Simulation summary

rev-vdW-DF2 run on surface reaction Mo(C₆H₆)₂(ads) → Mo(C₆H₆)(ads) + C₆H₆(ads) on Mo(110) at an initial C₆H₆ coverage of 1.7 nm⁻², lateral cell area: 1.75 nm² (remark: DFT didn't follow the whole path) finished: length of the breaking Mo-C bond in the transition state = 3.12 Å, magnitude of the imaginary frequency at the transition state in the rigid-slab approximation = 37 1/cm, transition-state net Bader charge of the adsorbate = -1.06 e